Calculated properties

HSE gives Se_As in Al3N2As in I-4m2 (doped with 11.1% selenium, biaxially strained by -0.75% in the ordered crystal's own (001) plane) a DOS near EF (about ±0.4 eV) of 0.071 states/eV per atom.

HSE06+D3(BJ) predicts that a neutral Au vacancy in AgAuS in P21/m (36-atom cell) has a calculated largest energy gap near the Fermi level of 1.443 eV and a calculated electronic gap between occupied and empty levels of 0.000 eV.

GGA-PBEsol gives the (001) surface plane of CoNi in C2/m (3.8-Å-thick slab) a magnetic moment of 1.26 Bohr magnetons per atom.

r²SCAN+D3(BJ)+SOC predicts that HfZrSnS6 in R3 has an electron effective mass of 0.57 m0.

HSE gives Cu substituting for Si in 1T-SiTe2 in P-3m1 (1 in 9) a DOS near EF (about ±0.4 eV) of 0.321 states/eV per atom.

r²SCAN gives a neutral Si-on-Ir antisite in IrCo3Si2 in Pmc21 (24-atom cell, from the pure elements) an energy of formation of 1.23 eV.

GGA-PBEsol predicts that the (110) surface plane of Sc3HfCu2 in P4/mmm (4.5-Å-thick slab) has a DOS near EF (about ±0.2 eV) of 1.177 states/eV per atom.

LDA (VWN) predicts that SrPb5Te6 in P-31m (remark: doubtful: it includes the strain energy of another functional's geometry) has a ΔE_mix vs. P63/mmc SrTe and P63/mmc PbTe of 1.203 meV atom⁻¹.

GAM predicts that Ir_Ru (8-fold site) in Y3NbRu4 in P4/mmm (1 in every 16 substituted) (remark: doubtful: it includes the strain energy of another functional's geometry) has an energy of substitution of -0.94 eV.

r²SCAN+D3(BJ) gives Zr3TiSe2Te6 in P2/m an average layer spacing d_avg of 6.620 Å.

HSE gives Ta_Zr in Zr4PtGa in I422 (1 in every 16 substituted) (remark: doubtful: the cells may differ in a second way, such as a distortion that only some of them made, so their differences needn't come from the stated change) an energy of substitution of 0.61 eV.

GGA-PBEsol gives PrY3Cu8P8 in I4mm a DOS near EF (about ±0.4 eV) of 0.514 states/eV per atom, a spin polarization ratio near the Fermi energy of 52.66 %, a maximum local spin moment of 1.997 Bohr magnetons and a ΔE_mix vs. P4/nmm YCu2P2 and P4/nmm PrCu2P2 of -0.727 meV atom⁻¹.

HSE predicts that YNi3Al2 in Cmmm has a DOS near EF (about ±0.4 eV) of 0.486 states/eV per atom.

r²SCAN+D3(BJ)-ATM predicts that the (110) surface plane of Sb3Te2Se2 in C2/m (12.2-Å-thick slab) has a DOS near EF (about ±0.2 eV) of 0.251 states/eV per atom.

GGA-PBEsol gives Ru_Fe in Hf2FeIr in P4/mmm (1 in every 8 substituted) a DOS near EF (about ±0.4 eV) of 0.604 states/eV per atom, a spin polarization ratio near the Fermi energy of 32.71 %, a total spin magnetic moment of the cell of 5.503 Bohr magnetons and a maximum local spin moment of 1.164 Bohr magnetons.

HSE predicts that Ta_Ti[0] in Ba2TiTaO6 in Fm-3m (40-atom supercell, referenced to the pure elements) (remark: doubtful: it includes the strain energy of another functional's geometry) has an energy of formation of 1.72 eV.

r²SCAN gives P_As (next to 4 Ti) in Ba2Ti2Fe2As4O in Fmmm (1 in every 12 substituted) an energy of substitution of -0.10 eV.

mBEEF gives RhPt2Sn4 in R-3m a calculated energy band gap of 0.00 eV.

PET-MAD-S 1.6 (machine-learned potential) gives Rb2CdF2Cl2 in I4/mmm (remark: without LO-TO splitting) a highest optical phonon frequency at Γ of 324 cm-1.

r²SCAN predicts that the (110) surface plane of antifluorite dimagnesium carbide (3.8-Å-thick slab) has an average nearest-neighbour interatomic distance of 2.215 Å, a film thickness (nucleus to nucleus) of 1.895 Å and a shortest interatomic distance of 2.215 Å.

r²SCAN predicts that HfZr3In4N8 in I4mm has a DOS near EF (about ±0.4 eV) of 0.169 states/eV per atom and a ΔE_mix vs. P4/nmm HfInN2 and P4/nmm ZrInN2 of -0.715 meV atom⁻¹.

HSEsol predicts that the (10-11) surface of Mg2In7 in P-31m (8.4 Å film) has a vacuum work function of 3.98 eV.

HSE gives v_In[0] in Ba2Pd3In in R-3m (supercell size: 24 atoms) a DOS near EF (about ±0.4 eV) of 0.384 states/eV per atom.

r²SCAN+D3(BJ)-ATM predicts that vanadium substituting for Cu in Cu2HgSnTe4 in I-42m (1 in every 8 substituted) (remark: doubtful: the moment doesn't fit the electron count, so bands are partly filled on this k-mesh) has a total spin magnetic moment of the cell of 3.491 Bohr magnetons and a maximum local spin moment of 2.670 Bohr magnetons.